First-principles data

We ran r2SCAN on a vacancy of O next to interstitial H in cubic Y2O3 (Ia-3) (charge +1, atom: Y with 5 O at 2.19 to 2.30 Å and 1 H at 2.38 Å, 2.4 Å from the defect) (remark: the H fills the vacancy) and found that its Bader charge of Y (ground state) is 2.17 e and its change in the Bader charge of Y (from the perfect crystal) is -0.03 e.